crystal; space group; system; method; surface energy [J/m2]
Zr4V2W3Re3; #166; (10-14)-oriented surface; r2SCAN meta-GGA; 3.1